Simulation summary

Task: estimate the r²SCAN result for the bcc Mo(110) / C54 TiSi2(001) junction (stack reads bottom to top, 11-to-4 surface-cell matching with strain ≤ 2%, crystal-to-crystal rotation of close-packed rows 12°, lattice constants a < b < c) (remark: this method missed its lab check; an idealized interface).
Answer: work of adhesion (between the lower Mo and the upper TiSi2) 4.10 J/m²

Q: What does rev-vdW-DF2 give for Rh(111) under a methylated silica monolayer that faces it with 4 methyl groups per Si8O12 cell (low-k model surface) (remark: not checked against measurements; an idealized interface)?
A: The work of adhesion is 0.181 J/m².

Q: What does r²SCAN give for the fcc Cu(111) / Y-terminated CrB-type YSi(010) junction (bottom-up layer order, 6:2 surface-cell ratio, up to 1.1% applied strain, close-packed rows parallel) (remark: this method missed its lab check; an idealized interface)?
A: The work of adhesion (between the lower Cu and the upper YSi) is 2.01 J/m².

Task: estimate the r²SCAN result for the bcc W(110) / 7 atomic planes of N-terminated rock-salt TiN(111) / hcp Ru(0001) junction (listed from the bottom up, matched at 10:9:12 surface cells, strained by up to 3.1%, each crystal's close-packed rows turned from the last one's by 0° then 29°) (remark: this method missed its lab check; an idealized interface).
Answer: work of adhesion (between the lower W and the TiN) 4.20 J/m² and work of adhesion (between the TiN and the upper Ru) 2.63 J/m²

Q: What does GGA-PBEsol give for the hcp Os(0001) / fcc Rh(111) junction (listed from the bottom up, strained by up to 0.9%, close-packed rows parallel) (remark: the same calculation in r2SCAN missed its lab check; an idealized interface)?
A: The work of adhesion (between the lower Os and the upper Rh) is 5.87 J/m².

Q: What does vdW-DF-cx give for the bcc W(110) / one sheet of 2H-TaS2 / bcc W(110) junction (listed from the bottom up, matched at 11:8:11 surface cells, strained by up to 2%, each crystal's close-packed rows turned from the last one's by 11° then 11°, taking the sheet's zigzag rows) (remark: the same calculation in r2SCAN missed its lab check; an idealized interface)?
A: The work of adhesion (between the 2H-TaS2 and the upper W) is 2.03 J/m².

Task: estimate the r²SCAN result for the vanadium–rhodium interface formed by joining the bcc V(110) and fcc Rh(111) surfaces (bottom-to-top order, ≤2.5% strain, close-packed directions aligned) (remark: this method missed its lab check; an idealized interface).
Answer: work of adhesion (between the lower V and the upper Rh) 5.70 J/m²

Q: What does GGA-PBEsol give for the MnP-type NiSi(010) / CsCl-type RhAl(110) junction (listed from the bottom up, matched at 4:9 surface cells, strained by up to 2.1%, each crystal's close-packed rows turned from the last one's by 9°) (remark: the same calculation in r2SCAN missed its lab check; an idealized interface)?
A: The work of adhesion (between the lower NiSi and the upper RhAl) is 3.25 J/m².

Task: estimate the GGA-PBEsol result for the fcc Cu(111) / 7 atomic planes of Ta-terminated WC-type TaN(0001) / fcc Cu(111) junction (bottom layer first, near-coincidence cell with 4, 3 and 4 surface unit cells, strain no more than 0.4%, twist angles between neighbouring crystals' close-packed directions θ_1 = 30°, θ_2 = 30°, leads mutually twinned) (remark: the same calculation in r2SCAN missed its lab check; an idealized interface).
Answer: work of adhesion (between the TaN and the upper Cu) 4.03 J/m²

Task: estimate the RPBE result for the coincidence interface of Al(111) with N-terminated TiN(111) (13:12 lattice match, 16.1° rotation, strains of -1.7% and -1.7% in TiN) (remark: the same calculation in r2SCAN missed its lab check; an idealized interface; the clean interface may be only metastable).
Answer: work of adhesion 3.03 J/m² and work of separation (each face keeping its interfacial atoms) 3.33 J/m²

Task: estimate the RPBE result for the rock-salt TiN(001) / CsCl-type RuAl(110) junction (stacking from bottom to top, 4:3 coincidence cell, strain ≤ 2.9%, close-packed rows rotated by 11° from one crystal to the next) (remark: the same calculation in r2SCAN missed its lab check; an idealized interface).
Answer: work of adhesion (between the lower TiN and the upper RuAl) 1.54 J/m²

Task: estimate the GGA-PBEsol result for the fcc-Rh(111)/MnP-structured PtSi(010) heterointerface (stacking from bottom to top, 16:3 coincidence cell, strain ≤ 2.2%, close-packed rows rotated by 8° from one crystal to the next) (remark: the same calculation in r2SCAN missed its lab check; an idealized interface).
Answer: work of adhesion (between the lower Rh and the upper PtSi) 3.80 J/m²

Task: estimate the RPBE result for the hcp Ru(0001) / Al3-terminated C15 Al2Ca(111) junction (bottom-up layer order, 4:1 surface-cell ratio, up to 2.2% applied strain, close-packed rows parallel) (remark: the same calculation in r2SCAN missed its lab check; an idealized interface).
Answer: work of adhesion (between the lower Ru and the upper Al2Ca) 3.77 J/m²

Task: estimate the GGA-PBEsol result for hcp Ru(0001) / Ta-terminated rocksalt TaN(111) (3 atomic planes) / hcp Ru(0001) (films in order from the bottom, supercell of 4/3/4 surface cells, strained ≤ 0.3% to match, close-packed rows of each film at 30° then 30° to those of the film below) (remark: the same calculation in r2SCAN missed its lab check; an idealized interface).
Answer: work of adhesion (between the TaN and the upper Ru) 6.11 J/m²

Task: estimate the GGA-PBEsol result for the Ru(0001)/IrAl(110) junction between hcp Ru and CsCl-type IrAl (bottom-up layer order, 10:5 surface-cell ratio, up to 2.4% applied strain, close-packed rows parallel) (remark: the same calculation in r2SCAN missed its lab check; an idealized interface).
Answer: work of adhesion (between the lower Ru and the upper IrAl) 4.42 J/m²

Task: estimate the r²SCAN result for Ir(111) under a methylated silica monolayer that faces it with 4 hydroxyl groups per Si8O12 cell (low-k model surface) (remark: not checked against measurements; an idealized interface).
Answer: work of adhesion 0.097 J/m²